Calculated properties

* the gas-phase dissociative electron attachment e⁻ + ZrCpF2 → ZrCpF⁻ + F: r2SCAN-D4//ωB97X-D3(BJ) (remark: not checked against measurements; a ground state's spin is unsure) thermochemical threshold Eth(0 K) 5.99 eV